Calculated properties

crystal  space group  case  functional  remark  result  observed
MgZnGa₄O₈  No. 160  -  DFT (r2SCAN)  without LO-TO splitting  highest-frequency Γ mode without LO–TO splitting 727 cm⁻¹  -
LaIn₂HgSi  No. 107  -  BLYP  doubtful: it relaxed to a cell whose proportions differ from the given one's by over 8%  E_f -0.30 eV atom⁻¹  -
GdSiO  No. 12  -  MACE-MPA-0 (machine-learned potential)  -  bulk modulus 117 GPa  -
In₄AsPSb₂  No. 82  +1% axial strain in the [001] direction  hybrid DFT (HSE06)  -  computed band gap 0.51 eV  -
selenium(VI) oxide  No. 14  -  r²SCAN+D3(BJ)  -  theoretical density 3.667 g/cm³; average nearest-neighbour interatomic distance 1.636 angstrom; unit-cell parameter a 6.228 angstrom; unit-cell edge length b 4.330 angstrom; length of lattice vector c 9.103 angstrom; lattice angle β of the conventional cell 110.5 degrees  SeO3 (P-421c): density = 3.44 g/cm³
Rb4BeAs2  R-3m  -  DFT (r2SCAN)  without LO-TO splitting  highest-frequency Γ mode without LO–TO splitting 781 cm⁻¹  -
RhAsSe  No. 198  biaxially strained by -1.5% in the (111) plane  vdW-DF  -  computed direct band gap 1.368 eV  -
Zr₃S₄Te₂  No. 156  biaxially strained by -1% in the (0001) plane  rVV10  without LO-TO splitting  highest-frequency Γ mode without LO–TO splitting 317 cm⁻¹  -
Ag₆S₂Se  No. 139  -  PBEsol+U  without LO-TO splitting  highest-frequency Γ mode without LO–TO splitting 226 cm⁻¹  -
LaPtSb  No. 216  -  PET-OMAD-S (machine-learned potential)  without LO-TO splitting  highest-frequency Γ mode without LO–TO splitting 148 cm⁻¹  -
TlCdInI3Br3  P1  -  DFT (PBEsol)  -  E_f -0.84 eV atom⁻¹  -
TiAu5  Cmmm  at 5 GPa  DFT (PBEsol)  -  atomic volume 16.3 Å3/atom  -
Tl2CdZnF6  P4/mmm  at 6 GPa  DFT (PBEsol)  -  atomic volume 14.5 Å3/atom  -
La₂SrIn  No. 123  -  DFT (PBEsol)  -  atomic volume 34.8 Å3/atom  -
CaMgVI₆  No. 149  -  vdW-DF2  -  atomic volume 39.1 Å3/atom  -
Ca4YScTe6  C2/m  -  MACE-MPA-0 (machine-learned potential)  -  softest optical mode frequency at q = 0 (negative if unstable) 58.72 cm⁻¹  -
CaCu₂SiS₄  No. 121  -  DFT (PBEsol)  -  atomic volume 19.1 Å3/atom  -
Ba2SrP2O6  C2/m  -  DFT (r2SCAN)  -  theoretical density 4.976 g/cm³; average nearest-neighbour interatomic distance 1.884 angstrom; unit-cell parameter a 10.50 angstrom; unit-cell edge length b 5.631 angstrom; length of lattice vector c 7.354 angstrom; lattice angle β of the conventional cell 127.0 degrees  -
Ag3AuSe2  R32  -  DFT (PBEsol)  -  elastic stiffness c44 0.55 GPa  -
CaAg3Ga2  P6/mmm  -  DFT (PBEsol)  -  resistivity–mean free path product in the basal plane 15.96 10⁻¹⁶ Ω m²; ρ0λ along c 10.22 10⁻¹⁶ Ω m²; polycrystalline Poisson's ratio ν (Hill average) 0.307; longitudinal sound speed in the polycrystalline material 4.156 km s⁻¹; transverse elastic wave velocity in the polycrystal 2.193 km s⁻¹; ΘD (elastic) 272.0 K  -
Hf3Ni2IrCu3Al3  Imm2  -  DFT (PBEsol)  -  bulk modulus 169 GPa  -
ZnPt₂Si₂  No. 12  -  hybrid DFT (HSE06)  -  E_f -0.63 eV atom⁻¹  -
Sr₃PbO₄  No. 221  -  SevenNet-0 (machine-learned potential)  -  GH 38.23 GPa; VRH Young's modulus 97.80 GPa; elastic stiffness c11 130.4 GPa; elastic stiffness c12 45.53 GPa; elastic stiffness c44 35.66 GPa; polycrystalline Poisson's ratio ν (Hill average) 0.279  -
Ta₂VCo₂Ni  No. 12  -  hybrid DFT (HSE06)  -  E_f -0.01 eV atom⁻¹  -